First-principles data

ωB97X-D3(BJ) run on gaseous Mo(OSi(NH2)3)Cl4 finished: dipole moment = 6.10 D
RPBE//PBE0-D3(BJ) run on the gas-phase reaction Nb(N(CH3)2)5 → Nb(CH3NCH2)(N(CH3)2)3 + HN(CH3)2 (remark: the same calculation in ωB97M-V missed its lab check on main-group barriers) finished: activation enthalpy at 298 K (one step) = 111.4 kJ/mol
LAK on r2SCAN geometries run on reduced-density amorphous InGaZnO4 (ρ = 4.75 g cm⁻³), Ga atom (bonded to 5 O at 1.84 to 2.07 Å), sample 5, generated by quenching, no defect introduced (remark: such values missed their lab check; a learned potential made the glass) finished: quadrupole coupling C_Q of ⁷¹Ga = -9.8 MHz
r2SCAN+rVV10 run on (10-10) face of AlN with one F adsorbed on each topmost Al site and one H on each topmost N site, etch step *AlF + *NH + HF(g) + H2O(g) → *AlF-F + *NH-H + H2O(g) (HF splitting its H-F bond over AlF and NH, with H2O as the proton's relay), A_cell = 0.93 nm² finished: zero-point correction to the activation barrier (from the adsorbed state) = -0.07 eV, zero-point correction to the transition-state energy (relative to the separated reactants) = 0.11 eV, zero-point correction to the co-adsorption energy of both molecules before reaction = 0.18 eV, zero-point correction to the reaction energy (from the separated reactants to the separated products) = 0.12 eV
LC-ωPBE-D3(BJ)/SMD//B3LYP-D4 run on F⁻-mediated splitting of SiH(OH)2-GeH3 (SiGe model cluster) at its Si–Ge bond under aqueous conditions, associative pathway, 3 additional explicit waters, etchant concentration 1 mol/L (remark: this method missed its lab check; ωB97M-V's barriers for Ge and SiGe are far above those from measured etch rates) finished: Gibbs energy barrier at 25 °C (largest rise from the reactants or any minimum reached first) = 51.0 kJ/mol, log10 of the Eyring rate per bond in s⁻¹ (25 °C, 1 mol/L of etchant) = 3.9
B2GP-PLYP-D3(BJ)//ωB97X-D3(BJ) run on gas-phase dissociative ionization e⁻ + WOCl4(NHMe2) → WOCl4⁺ + HNMe2 + 2 e⁻ (remark: not checked against measurements) finished: thermochemical threshold energy at 0 K = 11.49 eV
r2SCAN+rVV10 with PBEsol's Born charges and ε∞ run on perovskite modification of SrTiO3, film orientation: (001), biaxial strain: -1%, space group: I4cm, axes: pseudocubic with a ≤ b, single domain, fixed strain, 0 K (remark: this method missed its lab check; functionals disagree over twofold along one direction; functionals disagree on how polar it is; the cell is polar, so this may be a frozen ferroelectric's response; omits the quantum motion that keeps real SrTiO3 non-polar) finished: mean static permittivity = 193, static permittivity normal to the film = 110, static permittivity along a = 234, static permittivity along b = 234, static permittivity along c = 110
HSE06-D3(BJ)//r2SCAN+rVV10 run on amorphous WO3 with 4.1 OH per nm² (a model of tungsten's native oxide), reaction Ru(tmm)(CO)3 → Ru(tmm)(CO)2* + CO (Ru(tmm)(CO)3 = tricarbonyl(trimethylenemethane)ruthenium) at a full inhibitor layer of trimethoxy(propyl)silane (bound by Si(nPr)(OMe)3 + H* → SiC5H13O2* + CH4O; 2.0 per nm²), 1.46 nm² cell (remark: not checked against measurements; an unconfirmed saddle; one patch of a glass that a learned potential made) finished: transition-state energy (relative to the separated reactants) = 1.63 eV, activation barrier (from the adsorbed state) = 2.21 eV, shift of the transition-state energy by the inhibitor (inhibited less uninhibited surface, each at its best site) = 0.58 eV
r2SCAN run on substitutional carbon on the silicon site in the vicinity of the polar-face 4H-SiC/SiO2 interface, Si-terminated (0001) 4H-SiC/SiO2 interface 1, site 3.2 Å from it on the 4H-SiC side, bonded to 4 C (remark: one site in one model; one charge is only metastable; the same calculation in HSE06 missed its lab check) finished: transition level above valence band of 4H-SiC (+1/0) = -0.50 eV, transition level above valence band of 4H-SiC (0/-1) = 2.78 eV
r2SCAN+rVV10 run on W_2 on α-cristobalite SiO2(101) with 4.9 Cl/nm², lowest-energy structure found, unreacted with the surface (remark: this method missed its lab check; rests on an intact structure that is metastable against reacting with the surface) finished: binding energy per atom against isolated adatoms (positive if bound) = 1.89 eV, energy to detach one atom as an isolated adatom = 3.78 eV, energy per atom relative to the bulk metal = 6.13 eV, binding energy per atom against free atoms (positive if bound) = 2.23 eV
transition-state theory on rev-vdW-DF2//r2SCAN+rVV10 run on Si(100)-(2×1), with one OH and one H on each dimer, and every OH on the same side of the row, reaction OH* + aniline → NHPh* + H2O, 1.18 nm² cell, gas at 10 Pa (remark: this method missed its lab check on sticking probabilities; with estimated vibrations) finished: log10 of the net rate per site in s⁻¹, ignoring competing reactions (150 °C) = -10.6, log10 of the net rate per site in s⁻¹, ignoring competing reactions (250 °C) = -8.9, log10 of the net rate per site in s⁻¹, ignoring competing reactions (350 °C) = -7.7, log10 of the net rate per site in s⁻¹, ignoring competing reactions (450 °C) = -6.9
r2SCAN+rVV10//rev-vdW-DF2 run on reaction (CH3)2NNH2* → N(CH3)2* + NH2* on Ru(0001) precovered with 1.9 (EtCp) per nm², slab cell with a surface area of 1.59 nm² (remark: the same calculation in rev-vdW-DF2 missed its lab check on clean surfaces' barriers; any barrier to entering the layer is left out) finished: energy of the transition state relative to the gas-phase reactant = -0.99 eV